HSE run on ZnO, K migration by the interstitial mechanism, wurtzite, charge +1 (remark: this method missed its lab check) finished: migration barrier (within the (0 0 1) plane) = 0.35 eV